Calculated properties

## WSnO5 (space group No. 107)
PET-OMat-S (machine-learned potential) results
volume: 19.3 Å3/atom